DFT results

1. orthorhombic Y5PAs4 (space group Immm, no. 71): r2SCAN meta-GGA density of states N(E) averaged over approximately EF ± 0.2 eV 0.075 states/eV per atom
2. Fe2Pt2CuNi2 (space group C2/m): DFT (PBEsol) ΔEf -0.10 eV/atom
3. tetragonal MnFeCo6Ga4 (space group I4/mmm, no. 139): PBEsol+DMFT maximum PM-phase persistent d-shell moment 3.342 μB, maximum equal-time d-shell moment 3.546 μB
4. monoclinic CuAgAl2S3Te (space group Cm, no. 8): rMS-RPBEl (remark: doubtful) directional harmonic mean hole mass ⟨1/mh*⟩⁻¹ 0.640 m_0